Computed values

Task: estimate the PET-MAD-S 1.6 (machine-learned potential) result for orthorhombic ordered Ta₁.₅Nb₂.₅Au (space group Amm2) (remark: without LO-TO splitting).
Answer: top zone-centre optical mode 204 cm-1

Q: What does DFT-r2SCAN give for trigonal Ga₃PSb₂ (space group P3m1) (remark: metallic, and in good metals electrons carry most of the heat; the lattice part leaves out scattering by electrons, so may be too high)?
A: The softest optical mode frequency at q = 0 (negative if unstable) is 44.38 cm-1, the lattice thermal conductivity (κ_xx + κ_yy + κ_zz)/3 at 300 K is 19.27 W/(m K), the κ_L (⊥ c, 300 K) is 19.84 W/(m K), the c-axis component of the lattice thermal conductivity tensor at 300 K is 18.15 W/(m K) and the average κ_L at 300 K (isotopically pure) is 19.68 W/(m K).

Task: estimate the DFT (LDA) result for Hf3S3Se2Te (space group P3m1).
Answer: cell volume per atom 22.6 Å³ per atom

Task: estimate the DFT-HSE06 result for hcp Au (space group P6₃/mmc).
Answer: softest optical mode frequency at q = 0 (negative if unstable) 47.26 cm-1

Task: estimate the AM05 result for rhombohedral ZnPt₃CaSr (space group R3m) (at a pressure of 15 GPa).
Answer: cell volume per atom 16.9 Å³ per atom

Task: estimate the MACE-MPA-0 (machine-learned potential) result for rhombohedral Ag₆TeO₆ (space group R-3).
Answer: E_form -0.51 eV per atom

Q: What does DFT-HSE06 give for orthorhombic Hg₂CdTe₃ (space group Cmc2₁)?
A: The electron band mass is 0.04 m₀.

Task: estimate the DFT-PBEsol result for Y4SnGe3 (space group Cm).
Answer: calculated band gap 0.00 eV

Q: What does r2SCAN+SOC give for tetragonal TaTiGe (space group I4/mmm)?
A: The density of states within about 0.2 eV of the Fermi energy is 0.506 states/eV per atom.

Q: What does DFT-PBEsol give for cubic ZnCuNiSc (space group F-43m)?
A: The room-temperature resistivity is 22.2 uOhm cm.

Task: estimate the DFT-PBEsol result for trigonal Al₂NbHf₃ (space group P-3m1).
Answer: E_form -0.29 eV per atom

Q: What does DD-r2SCANH give for Cs2LiAlCl6 (space group Fm-3m) (+1.5% biaxial strain in the (111) plane)?
A: The calculated band gap is 7.29 eV.

Task: estimate the DFT-PBEsol result for orthorhombic CdLi₂GeSe₂Te₂ (space group Fmm2) (ε_biax = +2% in the (010) plane, all other strains zero).
Answer: energy difference ΔE with respect to the unstrained lattice 4.587 meV atom⁻¹ and average in-plane normal stress (+ tensile, − compressive) 1.308 GPa

Task: estimate the DFT-PBEsol result for K2WO4 (space group I-42m).
Answer: calculated band gap 4.57 eV

Q: What does DFT-r2SCAN give for MgHg2Zn3Te6 (space group P3m1) (-1.2% uniaxial strain along [0001])?
A: The cell volume per atom is 31.5 Å³ per atom.

Q: What does PET-OMAD-S (machine-learned potential) give for Ag2InGaSSe3 (space group P1)?
A: The incompressibility is 53 GPa.

Q: What does WC give for K2LiAlH6 (space group Fm-3m) (+1.6% biaxial strain in the (001) plane)?
A: The cell volume per atom is 11.7 Å³ per atom.

Q: What does MACE-MPA-0 (machine-learned potential) give for Cu3Ga (space group I4/mmm)?
A: The softest optical mode frequency at q = 0 (negative if unstable) is 128.9 cm-1.

Task: estimate the DFT-r2SCAN result for tetragonal RuIrW₂ (space group I4/mmm) (using the W₂IrCo cell parameters) (remark: without LO-TO splitting).
Answer: top zone-centre optical mode 238 cm-1

Task: estimate the GAM result for cubic ordered Mg₀.₂₅Zn₀.₇₅O (space group P-43m).
Answer: E_form -1.53 eV per atom

Task: estimate the DD-PBE0 result for orthorhombic Cd₃MgS₃Te (space group Pmn2₁).
Answer: calculated band gap 2.58 eV

Task: estimate the DFT-HSE06 result for tetragonal PdSc₂Si₂ (space group P4/mbm).
Answer: calculated band gap 0.00 eV

Q: What does LAK give for tetragonal ZnCuTi₄ (space group P4/mmm)?
A: The cell volume per atom is 16.3 Å³ per atom.

Q: What does AM05 give for Sr2AlNbO6 (space group Fm-3m)?
A: The cell volume per atom is 11.7 Å³ per atom.

Q: What does PBE0 give for KTl2InBr4 (space group P2/m) (-2.4% biaxial strain in the (100) plane, other dimensions held)?
A: The calculated band gap is 2.89 eV.

Q: What does HSEsol give for CaO?
A: The calculated direct band gap is 5.629 eV.
In experiments on it, the smallest direct gap is 6.88 eV (NaCl type, single crystal, 2 K, direct gap at X point).

Q: What does DFT-PBEsol give for rhombohedral AuPdO₂ (space group R-3m)?
A: The in-plane ρλ product is 9.762 10⁻¹⁶ Ω m² and the ρ_0 × λ (∥ c) is 17.92 10⁻¹⁶ Ω m².

Task: estimate the GAM result for rhombohedral In₅NP₂As₂ (space group R3m) (at a pressure of 4 GPa).
Answer: cell volume per atom 24.4 Å³ per atom

Task: estimate the DFT-PBEsol result for Li2GeF6 (space group P-31m) (remark: without LO-TO splitting).
Answer: top zone-centre optical mode 590 cm-1

Task: estimate the DFT-r2SCAN result for hexagonal SnCuLa₃Se₇ (space group P6₃) (ε_biax = +2.4% in the (0001) plane, all other strains zero).
Answer: energy difference ΔE with respect to the unstrained lattice 11.17 meV atom⁻¹ and average in-plane normal stress (+ tensile, − compressive) 2.656 GPa

Q: What does LDA (VWN) give for orthorhombic Ni₄YSi (space group Cmmm)?
A: The calculated band gap is 0.00 eV.

Q: What does DFT-PBEsol give for orthorhombic Be₂Cd₂S₃Se (space group Amm2) (at a pressure of 10 GPa)?
A: The cell volume per atom is 17.5 Å³ per atom.